DFT results

Q: What does GGA-PBEsol give for PbBiFeTiO6 in Imm2 (-0.5% biaxial strain in the (100) plane)?
A: The harmonic mean of the directional hole effective masses is 1.926 m₀, the largest local spin magnetic moment μ_spin is 3.861 μB, the strain energy E_s is 0.507 meV atom⁻¹ and the mean biaxial stress (tension positive) is -0.904 GPa.